vdW-DF2 gives double perovskite Ba2CoMoO6 a calculated band gap Eg of 0.0 eV.
BLYP gives Cs2AgSbCl6 double perovskite in Fm-3m (+3.6% shear strain between [110] and [001]) (remark: doubtful) an average electron effective mass of 0.37 m₀.